Computed values

| Formula | Symmetry | System | Functional | Free-to-bound emission linewidth at 300 K (hole capture in charge state 0) [eV] |
|---|---|---|---|---|
| aluminum fluoride (AlF3) | Cmcm | point defect Ti_Al, Wyckoff 8d, x = 0.25, y = 0.25, z = 0 | r²SCAN with HSE06 band edges | 0.90 |